{"compound": "the aqueous equilibrium [Pd(C3H4N2)(H2O)3]²⁺ + C3H4N2 ⇌ [Pd(C3H4N2)2(H2O)2]²⁺ + H2O", "system": "ligand, in any protonation state: imidazole", "method": "r2SCAN-D4/SMD//B3LYP-D4 with 12 explicit outer waters", "remark": "the same calculation in ωB97M-V/SMD missed its lab check; the method's mean absolute error on like measurements is 2.9 log units; a structure keeps a stray imaginary mode", "log stability constant (log₁₀ K) at 25 °C": 9.4}
{"compound": "the aqueous equilibrium [Fe(C2H8N2)2(H2O)2]³⁺ + C2H8N2 ⇌ [Fe(C2H8N2)3]³⁺ + 2 H2O", "system": "ligand, in any protonation state: ethylenediamine", "method": "r2SCAN-D4/SMD//B3LYP-D4 with no outer waters", "remark": "the same calculation in ωB97M-V/SMD missed its lab check; the method's mean absolute error on like measurements is 10.1 log units", "log stability constant (log₁₀ K) at 25 °C": 19.2}
{"compound": "reaction [Mn(H₂O)₆]²⁺(aq) + I⁻(aq) ⇌ [MnI(H₂O)₅]⁺(aq) + H₂O", "method": "ωB97M-V/SMD//B3LYP-D4 with 12 explicit outer waters", "remark": "this method missed its lab check; the method's mean absolute error on like measurements is 2.5 log units", "log stability constant (log₁₀ K) at 25 °C": -1.3, "standard free energy of reaction (ΔG°_r, 25 °C) [kJ/mol]": 7.6}
{"compound": "formation of [Ga(C₆H₁₅NO₃)(H₂O)₅]³⁺ from [Ga(H₂O)₆]³⁺ and C₆H₁₅NO₃ in water with loss of H₂O", "system": "ligand, in any protonation state: triethanolamine", "method": "ωB97M-V/SMD//B3LYP-D4 with no outer waters", "remark": "this method missed its lab check; the method's mean absolute error on like measurements is 9.3 log units", "log stability constant (log₁₀ K) at 25 °C": 12.7, "standard free energy of reaction (ΔG°_r, 25 °C) [kJ/mol]": -72.7}
{"compound": "aqueous equilibrium [Ce(H2O)9]⁴⁺ + C10H12N2O8⁴⁻ ⇌ [Ce(C10H12N2O8)(H2O)2] + 7 H2O", "system": "ligand, in any protonation state: ethylenediaminetetraacetate", "method": "r2SCAN-D4/SMD//B3LYP-D4 with 12 explicit outer waters", "remark": "the same calculation in ωB97M-V/SMD missed its lab check; the method's mean absolute error on like measurements is 2.9 log units", "log stability constant (log₁₀ K) at 25 °C": 50.9}
{"compound": "aqueous equilibrium [Ce(H2O)8]³⁺ + H2NSO3⁻ ⇌ [Ce(H2NSO3)(H2O)8]²⁺", "system": "ligand, in any protonation state: sulfamate", "method": "ωB97M-V/SMD//B3LYP-D4 with no outer waters", "remark": "this method missed its lab check; the method's mean absolute error on like measurements is 9.3 log units", "log stability constant (log₁₀ K) at 25 °C": 1.6, "standard free energy of reaction (ΔG°_r, 25 °C) [kJ/mol]": -8.9}
{"compound": "aqueous equilibrium [Cu(NO3)2(H2O)2]⁻ + NO3⁻ ⇌ [Cu(NO3)3]²⁻ + 2 H2O", "system": "ligand, in any protonation state: nitrate", "method": "ωB97M-V/SMD//B3LYP-D4 with no outer waters", "remark": "this method missed its lab check; the method's mean absolute error on like measurements is 9.3 log units", "log stability constant (log₁₀ K) at 25 °C": 0.5, "standard free energy of reaction (ΔG°_r, 25 °C) [kJ/mol]": -3.0}
{"compound": "reaction [Ni(H₂O)₆]²⁺ + C₆H₁₈N₄ ⇌ [Ni(C₆H₁₈N₄)(H₂O)₂]²⁺ + 4 H₂O in aqueous solution", "system": "ligand, in any protonation state: triethylenetetramine", "method": "ωB97M-V/C-PCM//B3LYP-D4 with no outer waters", "remark": "the same calculation in ωB97M-V/SMD missed its lab check", "log stability constant (log₁₀ K) at 25 °C": 32.8}
{"compound": "the aqueous equilibrium [Cd(C2H3O2)(H2O)6]⁺ + C2H3O2⁻ ⇌ [Cd(C2H3O2)2(H2O)3] + 3 H2O", "system": "ligand, in any protonation state: acetate", "method": "DLPNO-CCSD(T)/CBS//B3LYP-D4 plus ωB97M-V/SMD solvation with no outer waters", "remark": "the same calculation in ωB97M-V/SMD missed its lab check; the method's mean absolute error on like measurements is 9.5 log units", "log stability constant (log₁₀ K) at 25 °C": 11.3}
{"compound": "formation of [Cr(C₂H₃N₃)₂(H₂O)₄]³⁺ from [Cr(C₂H₃N₃)(H₂O)₅]³⁺ and C₂H₃N₃ in water with loss of H₂O", "system": "ligand, in any protonation state: 1,2,4-triazole", "method": "ωB97M-V/SMD//B3LYP-D4 with no outer waters", "remark": "this method missed its lab check; the method's mean absolute error on like measurements is 9.3 log units", "log stability constant (log₁₀ K) at 25 °C": 3.2, "standard free energy of reaction (ΔG°_r, 25 °C) [kJ/mol]": -18.3}
{"compound": "reaction [Fe(H₂O)₆]²⁺(aq) + Br⁻(aq) ⇌ [FeBr(H₂O)₅]⁺(aq) + H₂O", "method": "ωB97M-V/SMD//B3LYP-D4 with 12 explicit outer waters", "remark": "this method missed its lab check; the method's mean absolute error on like measurements is 2.5 log units", "log stability constant (log₁₀ K) at 25 °C": 0.3, "standard free energy of reaction (ΔG°_r, 25 °C) [kJ/mol]": -1.9}
{"compound": "complexation reaction [Cu(H₂O)₄]⁺ + C₇H₃NO₄²⁻ → [Cu(C₇H₃NO₄)(H₂O)₂]⁻ + 2 H₂O in water", "system": "ligand, in any protonation state: dipicolinate", "method": "r2SCAN-D4/SMD//B3LYP-D4 with 12 explicit outer waters", "remark": "the same calculation in ωB97M-V/SMD missed its lab check; the method's mean absolute error on like measurements is 2.9 log units; a structure keeps a stray imaginary mode", "log stability constant (log₁₀ K) at 25 °C": 11.8}